DFT results

diamond-cubic Ge in #227, substitutional sulfur, electrically neutral by HSE06 (remark: rough, as its electronic state depends on the k-points) => separation between the sulfur atom and each of its 4 nearest germanium atoms 2.52 angstrom